Calculated properties

crystal & symmetry & case & functional & density of states within about 0.4 eV of the Fermi energy [states/eV per atom] \\
\hline
Ni$_{2}$La$_{2}$GeSi & P4mm, #99 & substitutional arsenic on the silicon site, substitution level 1/4 & GGA-PBEsol & 0.842 \\
Pt$_{5}$S$_{3}$Se$_{6}$Te & P3m1, #156 & - & DFT-LDA & 0.276 \\